Simulation summary

According to transition-state theory on r2SCAN+rVV10, the reaction O-H* + RuCp2 → O-Ru(C5H5)* + CpH (RuCp2 = bis(cyclopentadienyl)ruthenium) at a full inhibitor layer of acetic acid (bound by AcOH + OH* → C2H3O2* + H2O; 3.4 per nm²) on a-SiO₂ slab with 4.1 surface OH per nm² (1.45 nm² cell, gas at 10 Pa) (remark: not checked against measurements; an unconfirmed saddle; one patch of a glass that a learned potential made; the separated products may be too high; the slab has a lower form; with estimated vibrations) has a log10 of the net turnover frequency in s⁻¹ at 150 °C, neglecting competing reactions of -31.5, a log10 of the net turnover frequency in s⁻¹ at 250 °C, neglecting competing reactions of -25.6 and a log10 of the net turnover frequency in s⁻¹ at 350 °C, neglecting competing reactions of -21.6.